Simulation summary

With DFT-PBE, we obtain for AuSn₂Sb₂ (space group C2/c) a DOS within ~0.2 eV of E_F of 0.427 states/eV per atom.
With RPBE, we obtain for Cd3SnS2Se2 (space group P3m1) a calculated E_g^dir of 1.030 eV.